According to r2SCAN+rVV10, the reaction OH* + HCOOH → O2CH* + H2O (surface group's replacement) on hydroxylated rutile SnO₂(110) with 4.7 terminal and 4.7 bridging OH groups per nm² (surface cell area 1.29 nm²) (remark: sensitive to the slab's thickness) has a bond distance of the new Sn-O bond in the product state of 2.06 Å.